First-principles data

PET-OMAD-S (machine-learned potential) gives Rb₂PtCl₃Br₃ (space group R3m, rhombohedral) an enthalpy of formation of -1.22 eV per atom.
r2SCAN meta-GGA gives ordered ZrPtSi₀.₅Ge₁.₅ (space group Pm, monoclinic) (remark: doubtful: it includes the strain energy of another functional's geometry) an enthalpy of formation of -0.62 eV per atom.
DFT-LDA gives GeSc₂Se₃S (space group Imm2, orthorhombic) (remark: doubtful: it includes the strain energy of another functional's geometry) an enthalpy of formation of -1.28 eV per atom.
PBEsol+D3(BJ) gives ordered GaTe₀.₂₅Se₀.₂₅S₀.₅ (space group P3m1, trigonal) an enthalpy of formation of -0.54 eV per atom.
DFT (PBEsol) predicts that Ba₂SbVO₆ (space group Fm3̄m, cubic) has an enthalpy of formation of -2.39 eV per atom.
DFT (PBEsol) gives BaHfO₂ (space group R3m, rhombohedral) (remark: doubtful: it includes the strain energy of another functional's geometry) an enthalpy of formation of -2.29 eV per atom.
PBE+D3(BJ) predicts that a two-dimensional structure of PdZrWS₆ (space group Cm, monoclinic) (1 layer) has an enthalpy of formation of -0.75 eV per atom.
DFT (PBE) predicts that CsScMo₂O₈ (space group P3̄m1, trigonal) has an enthalpy of formation of -2.46 eV per atom.
MACE-MPA-0 (machine-learned potential) gives CSi3 (space group R3m) an enthalpy of formation of 0.24 eV per atom.
MACE-MPA-0 (machine-learned potential) gives ordered MgCd₀.₅Zn₀.₅SO (space group Pm, monoclinic) an enthalpy of formation of -1.52 eV per atom.
PET-OMat-S (machine-learned potential) predicts that a two-dimensional structure of ordered PtS₀.₅Se₁.₅ (space group P2/m, monoclinic) (1 layer) (remark: doubtful: it includes the strain energy of another functional's geometry) has an enthalpy of formation of -0.37 eV per atom.
DFT (PBEsol) gives AuCu2Sn3 (space group C2/m) an enthalpy of formation of -0.12 eV per atom.
DFT (PBE) predicts that ordered MoS₀.₇₅Se₀.₅Te₀.₇₅ (space group Cm, monoclinic) (remark: doubtful: it includes the strain energy of another functional's geometry) has an enthalpy of formation of -0.56 eV per atom.
DFT (PBE) predicts that ordered In₀.₈Ga₀.₂P₀.₆Sb₀.₄ (space group R3m, rhombohedral) (remark: doubtful: it includes the strain energy of another functional's geometry) has an enthalpy of formation of -0.11 eV per atom.
SevenNet-l3i5 (machine-learned potential) gives SbI₃F₈ (space group P1̄, triclinic) (remark: doubtful: it includes the strain energy of another functional's geometry) an enthalpy of formation of -1.66 eV per atom.
DFT (PBE) predicts that ordered RuGe₀.₅Si₀.₅ (space group Pmn2₁, orthorhombic) (remark: doubtful: it includes the strain energy of another functional's geometry) has an enthalpy of formation of -0.36 eV per atom.
DFT-LDA predicts that ordered Sn₀.₃₁₂₅Ge₀.₆₈₇₅ (space group Pm, monoclinic) has an enthalpy of formation of 0.08 eV per atom.
DFT (PBEsol) predicts that CoNiSi2 (space group Pmn21) has an enthalpy of formation of -0.62 eV per atom.
rev-vdW-DF2 gives HfSTe (space group P3m1, trigonal) an enthalpy of formation of -1.38 eV per atom.
DFT-LDA predicts that Na3Bi (space group Fm-3m) (remark: doubtful: it includes the strain energy of another functional's geometry) has an enthalpy of formation of -0.43 eV per atom. Measurements on Na3Bi (P63/mmc) find a formation enthalpy of -190.5 kJ/mol.
DFT (PBEsol) gives AuCuSn2 (space group R3) an enthalpy of formation of -0.14 eV per atom.
DFT (PBEsol) predicts that MnCuCdAl (space group P4mm, tetragonal) has an enthalpy of formation of -0.03 eV per atom.
optB88-vdW gives MgSn₂GeO₄ (space group Pm, monoclinic) (remark: doubtful: it includes the strain energy of another functional's geometry) an enthalpy of formation of -1.66 eV per atom.
DFT (PBEsol) predicts that K4Na2MnCl8 (space group I4/mmm) has an enthalpy of formation of -1.75 eV per atom.